DFT results

According to HSE06 hybrid DFT, Pt replacing Au ($\mathrm{Pt_{Au}}$) (9-fold site) in tetragonal BaAu$_{3}$Si in No. 107 (1 in 15) has an electronic DOS in a window of about ±0.4 eV centered on the Fermi energy of 0.346 states/eV per atom.